{"formula": "6-atom Al cluster on clean Si(100), p(2×2) asymmetric-dimer reconstruction", "case": "best structure from the search, no reaction with the substrate", "xc": "HSE06+D3(BJ)//r²SCAN+rVV10", "remark": "the same calculation in r2SCAN+rVV10 missed its lab check; the program warned about an electronic state; the flat form isn't level", "energy gain per atom on clustering of isolated adatoms (positive if clustering is favorable) [eV]": 0.56, "cluster binding energy per atom with respect to atoms in vacuum (> 0 if bound) [eV]": 3.70, "energy to split into supported clusters of 4 and 2 atoms [eV]": -0.06}
{"formula": "Rh 6-atom cluster supported on TiN(111) with a complete NH layer occupying the next layer of N sites", "case": "best structure from the search, no reaction with the substrate", "xc": "RPBE", "remark": "the same calculation in r2SCAN+rVV10 missed its lab check; rests on an intact structure that is metastable against reacting with the surface; an idealized termination", "energy gain per atom on clustering of isolated adatoms (positive if clustering is favorable) [eV]": 1.26, "energy to remove one atom from the cluster as an isolated adatom [eV]": 1.93, "formation energy per metal atom (reference: bulk metal) [eV]": 2.06, "cluster binding energy per atom with respect to atoms in vacuum (> 0 if bound) [eV]": 2.93, "energy to split into supported clusters of 4 and 2 atoms [eV]": 3.06, "energy to split into supported clusters of 3 and 3 atoms [eV]": 4.04}
{"formula": "cluster of 2 ruthenium atoms on the (101) face of α-cristobalite SiO2 bearing 4.9 silicon-hydrogen bonds per square nanometer", "case": "lowest-energy configuration found, surface reaction allowed", "xc": "r²SCAN+rVV10", "remark": "this method missed its lab check; it reacts with the surface, and a lower structure may well be missing", "energy gain per atom on clustering of isolated adatoms (positive if clustering is favorable) [eV]": 1.25, "formation energy per metal atom (reference: bulk metal) [eV]": 3.29, "cluster binding energy per atom with respect to atoms in vacuum (> 0 if bound) [eV]": 3.39}
{"formula": "Rh_3 cluster on α-Al2O3(0001) hydroxylated with 15.3 bridging OH per nm²", "case": "best structure from the search, no reaction with the substrate", "xc": "r²SCAN+rVV10", "remark": "this method missed its lab check", "energy gain per atom on clustering of isolated adatoms (positive if clustering is favorable) [eV]": 1.45, "energy to remove one atom from the cluster as an isolated adatom [eV]": 2.52, "formation energy per metal atom (reference: bulk metal) [eV]": 3.24, "cluster binding energy per atom with respect to atoms in vacuum (> 0 if bound) [eV]": 2.55}
{"formula": "Cu_2 cluster on a 1T-HfS2 monolayer", "case": "best structure from the search, no reaction with the substrate", "xc": "PBEsol", "remark": "the same calculation in r2SCAN+rVV10 missed its lab check", "energy gain per atom on clustering of isolated adatoms (positive if clustering is favorable) [eV]": -0.37, "energy to remove one atom from the cluster as an isolated adatom [eV]": -0.73, "formation energy per metal atom (reference: bulk metal) [eV]": 1.16, "cluster binding energy per atom with respect to atoms in vacuum (> 0 if bound) [eV]": 2.92}
{"formula": "a 4-atom Ni cluster on Cu(100)", "case": "lowest form found, unreacted with the surface", "xc": "r²SCAN+rVV10", "remark": "this method missed its lab check; a larger cell may hold a lower, longer shape", "energy gain per atom on clustering of isolated adatoms (positive if clustering is favorable) [eV]": 0.60, "energy to remove one atom from the cluster as an isolated adatom [eV]": 1.13, "formation energy per metal atom (reference: bulk metal) [eV]": 0.82, "cluster binding energy per atom with respect to atoms in vacuum (> 0 if bound) [eV]": 4.02, "energy to split into supported clusters of 2 and 2 atoms [eV]": 1.15}
{"formula": "5-atom iridium cluster on the (0001) surface of ruthenium", "case": "best structure from the search, no reaction with the substrate", "xc": "PBEsol", "remark": "the same calculation in r2SCAN+rVV10 missed its lab check; a larger cell may hold a lower, longer shape", "energy gain per atom on clustering of isolated adatoms (positive if clustering is favorable) [eV]": 0.63, "energy to remove one atom from the cluster as an isolated adatom [eV]": 1.16, "formation energy per metal atom (reference: bulk metal) [eV]": 0.87, "cluster binding energy per atom with respect to atoms in vacuum (> 0 if bound) [eV]": 7.51, "energy to split into supported clusters of 3 and 2 atoms [eV]": 1.48}
{"formula": "a 3-atom Cu cluster on bare Si0.5Ge0.5(100), with buckled dimers (p(2×2))", "case": "lowest form found, unreacted with the surface", "xc": "r²SCAN+rVV10", "remark": "this method missed its lab check", "energy gain per atom on clustering of isolated adatoms (positive if clustering is favorable) [eV]": 0.37, "formation energy per metal atom (reference: bulk metal) [eV]": 0.68, "cluster binding energy per atom with respect to atoms in vacuum (> 0 if bound) [eV]": 3.45}
{"formula": "Rh_3 adsorbed on pristine β-Si3N4(0001)", "case": "best structure from the search, no reaction with the substrate", "xc": "rev-vdW-DF2", "remark": "the same calculation in r2SCAN+rVV10 missed its lab check; the surface is metastable, as it has a lower form", "energy gain per atom on clustering of isolated adatoms (positive if clustering is favorable) [eV]": 0.24, "energy to remove one atom from the cluster as an isolated adatom [eV]": 0.37, "formation energy per metal atom (reference: bulk metal) [eV]": 0.54, "cluster binding energy per atom with respect to atoms in vacuum (> 0 if bound) [eV]": 5.57}
{"formula": "4-atom copper nucleus on the clean ZrN(100) surface", "case": "best structure from the search, no reaction with the substrate", "xc": "PBEsol", "remark": "the same calculation in r2SCAN+rVV10 missed its lab check; the flat form isn't level", "energy gain per atom on clustering of isolated adatoms (positive if clustering is favorable) [eV]": 0.68, "energy to remove one atom from the cluster as an isolated adatom [eV]": 1.08, "formation energy per metal atom (reference: bulk metal) [eV]": 1.05, "cluster binding energy per atom with respect to atoms in vacuum (> 0 if bound) [eV]": 3.03, "energy to split into supported clusters of 2 and 2 atoms [eV]": 0.86}
{"formula": "a 3-atom Ir cluster on monolayer h-BN", "case": "lowest form found, unreacted with the surface", "xc": "PBEsol", "remark": "the same calculation in r2SCAN+rVV10 missed its lab check", "energy gain per atom on clustering of isolated adatoms (positive if clustering is favorable) [eV]": 2.44, "energy to remove one atom from the cluster as an isolated adatom [eV]": 4.04, "formation energy per metal atom (reference: bulk metal) [eV]": 4.31, "cluster binding energy per atom with respect to atoms in vacuum (> 0 if bound) [eV]": 4.07}
{"formula": "Pd_4 cluster supported on a WSe2 monolayer", "case": "best structure from the search, no reaction with the substrate", "xc": "PBEsol", "remark": "the same calculation in r2SCAN+rVV10 missed its lab check", "energy gain per atom on clustering of isolated adatoms (positive if clustering is favorable) [eV]": 0.25, "energy to remove one atom from the cluster as an isolated adatom [eV]": 0.38, "formation energy per metal atom (reference: bulk metal) [eV]": 1.81, "cluster binding energy per atom with respect to atoms in vacuum (> 0 if bound) [eV]": 2.64, "energy to split into supported clusters of 2 and 2 atoms [eV]": 0.76}
{"formula": "Bi_5 on clean tetragonal W2N(001) (β-Mo2N structure)", "case": "best structure from the search, no reaction with the substrate", "xc": "RPBE", "remark": "the same calculation in r2SCAN+rVV10 missed its lab check; a much lower form may have been missed; the surface is metastable, as it has a lower form", "energy gain per atom on clustering of isolated adatoms (positive if clustering is favorable) [eV]": -0.49, "cluster binding energy per atom with respect to atoms in vacuum (> 0 if bound) [eV]": 3.28}
{"formula": "3-atom Cu nanocluster on W(110) with O occupying threefold hollows in a (2×1) superstructure at 50% of a monolayer", "case": "best structure from the search, no reaction with the substrate", "xc": "r²SCAN+rVV10", "remark": "this method missed its lab check", "energy gain per atom on clustering of isolated adatoms (positive if clustering is favorable) [eV]": 0.26, "energy to remove one atom from the cluster as an isolated adatom [eV]": 0.41, "formation energy per metal atom (reference: bulk metal) [eV]": 0.69, "cluster binding energy per atom with respect to atoms in vacuum (> 0 if bound) [eV]": 3.44}